Within r²SCAN, BeP2O6 (beryllium metaphosphate) [C222_1] is found to have a closest P–O contact distance of 1.47 Å and a closest Be–O contact distance of 1.59 Å. AgIn2SbTe2 [I-4m2] was studied in r2SCAN+rVV10, where its closest Ag–Te contact distance equals 2.77 Å and its closest In–Sb contact distance equals 2.81 Å.